Calculated properties

crystal  system  method  remark  result
monoclinic hafnia  nearest-neighbor N_i–H_i pair, charge +2, atom: O with 1 N at 1.44 Å and 3 Hf at 2.21 to 2.39 Å, 1.4 Å from the defect  HSE06 ΔSCF on r2SCAN geometries  such values missed their lab check  core-level O 1s binding-energy shift (relative to the same site in the perfect crystal) 3.41 eV; core-level O 1s binding-energy shift (relative to the mean over O's sites in the perfect crystal) 3.15 eV
a-GaZnO (Ga:Zn = 5:1)  O atom (neighbours Ga at 1.85 Å (which has 4 O), Ga at 1.87 Å (4 O), Ga at 2.03 Å (4 O); 2.97 Å from the defect) at an O vacancy (charge +2; the missing O was bonded to 3 Ga and 1 Zn; nearest metals Ga at 1.9 Å, Zn at 2.4 Å, Ga at 2.4 Å, Ga at 2.5 Å and Ga at 3.2 Å)  LAK ΔSCF on r2SCAN geometries  not checked against measurements; a learned potential made the glass; without the cell's charged background, about 0.2 eV higher per unit of positive charge  core-level O 1s binding-energy shift (relative to its element's mean in the defect-free film) 0.61 eV
a-InZnO (In:Zn = 1:3)  O atom (of a hydroxyl; neighbours Zn at 1.96 Å (which has 4 O), In at 2.13 Å (6 O); H at 0.966 Å; 0.97 Å from the defect) at interstitial H (charge -1; as a hydroxyl; nearest metals Zn at 2.4 Å, In at 2.5 Å, Zn at 2.6 Å, In at 2.6 Å and Zn at 2.8 Å)  LAK ΔSCF on r2SCAN geometries  a learned potential made the glass; metals trap two of the electrons, and in HSE06 such forms are almost never as stable as charge +1; includes a lasting rearrangement of the glass; without the cell's charged background, about 0.2 eV higher per unit of positive charge  core-level O 1s binding-energy shift (relative to its element's mean in the defect-free film) 1.43 eV
a-InGaZnO (In:Ga:Zn = 1:3:2)  O atom (neighbours Zn at 1.98 Å (which has 4 O), Ga at 2.04 Å (5 O), In at 2.20 Å (5 O), Zn at 2.20 Å (5 O); 2.57 Å from the defect) at interstitial H (charge -1; as H on metal; nearest metals Zn at 1.8 Å, In at 1.8 Å, Ga at 2.6 Å, Zn at 2.9 Å and Zn at 3.0 Å)  HSE06 ΔSCF on r2SCAN geometries  not checked against measurements; a learned potential made the glass; usually not the lowest form at this charge; without the cell's charged background, about 0.2 eV higher per unit of positive charge  core-level O 1s binding-energy shift (relative to its element's mean in the defect-free film) -1.14 eV